Computed values

When ordered Ta0.5Nb0.5P (space group P3m1) is calculated with r²SCAN, the density of states within about 0.4 eV of the Fermi energy is 0.638 states/eV per atom.

When TaNb5AsP5 (space group Cm) (+0.75% shear strain between [001] and [010]) is calculated with GGA-PBEsol, the density of states within about 0.4 eV of the Fermi energy is 0.256 states/eV per atom, the energy difference ΔE with respect to the unstrained lattice is 0.547 meV per atom and the shearing stress (τ) is 1.490 GPa.

We ran GGA-PBEsol on Sn3CGe2 (space group Cm) and found that its density of states within about 0.4 eV of the Fermi energy is 0.166 states/eV per atom.

We ran revPBE+D3(BJ) on InLi3O2 (space group Cmme) and found that its density of states within about 0.4 eV of the Fermi energy is 0.157 states/eV per atom.

We ran DFT-LDA on NaCd13 (space group Fm-3c) (remark: doubtful) and found that its density of states within about 0.4 eV of the Fermi energy is 0.226 states/eV per atom.

We ran GGA-PBE on Pt4Na7Sb (space group R3m) (on the lattice of Pt4Bi7Sb) and found that its density of states within about 0.4 eV of the Fermi energy is 0.328 states/eV per atom.

We ran r²SCAN on W2TiRuO8 (space group P2/m) and found that its density of states within about 0.4 eV of the Fermi energy is 0.406 states/eV per atom.

We ran GGA-PBEsol on MgCu7O8 (space group Pm) and found that its density of states within about 0.4 eV of the Fermi energy is 0.963 states/eV per atom.

We ran PBE+D4 on AlB5P6 (space group P-62m) (at 6 GPa) (remark: doubtful) and found that its density of states within about 0.4 eV of the Fermi energy is 0.117 states/eV per atom.

We ran DFT-LDA on MgTi4O8 (space group R-3m) (+0.5% biaxial strain in the (0001) plane) and found that its density of states within about 0.4 eV of the Fermi energy is 0.335 states/eV per atom, its energy difference ΔE with respect to the unstrained lattice is 0.538 meV per atom and its mean biaxial stress (tension positive) is 1.723 GPa.

When ordered WS0.75Te1.25 (space group Pm) (+2% uniaxial strain along [010], other dimensions held) is calculated with r2SCAN+D3(BJ), the density of states within about 0.4 eV of the Fermi energy is 0.225 states/eV per atom, the energy difference ΔE with respect to the unstrained lattice is 4.626 meV per atom and the uniaxial stress σ (positive in tension) is 3.010 GPa.

When Si7Ge3Sn4 (space group Imm2) (+0.5% uniaxial strain along [010]) is calculated with r²SCAN, the density of states within about 0.4 eV of the Fermi energy is 0.062 states/eV per atom, the energy difference ΔE with respect to the unstrained lattice is 0.213 meV per atom and the uniaxial stress σ (positive in tension) is 0.608 GPa.

We ran GGA-PBEsol on RuIrCo (space group P3m1) and found that its density of states within about 0.4 eV of the Fermi energy is 1.194 states/eV per atom and its maximum local spin moment is 1.330 Bohr magnetons.

We ran r²SCAN on Zr2WMo3N6 (space group P3m1) (+2% biaxial strain in the (11-20) plane) and found that its density of states within about 0.4 eV of the Fermi energy is 0.375 states/eV per atom, its energy difference ΔE with respect to the unstrained lattice is 17.07 meV per atom and its mean biaxial stress (tension positive) is 12.73 GPa.

We ran GGA-PBE on PtSi5C5Sn (space group P3m1) and found that its density of states within about 0.4 eV of the Fermi energy is 0.110 states/eV per atom.

We ran PBE+D3(BJ) on TaWS2Se2 (space group P3m1) (+0.5% biaxial strain in the (0001) plane) and found that its density of states within about 0.4 eV of the Fermi energy is 0.340 states/eV per atom, its energy difference ΔE with respect to the unstrained lattice is 0.651 meV per atom and its mean biaxial stress (tension positive) is 1.210 GPa.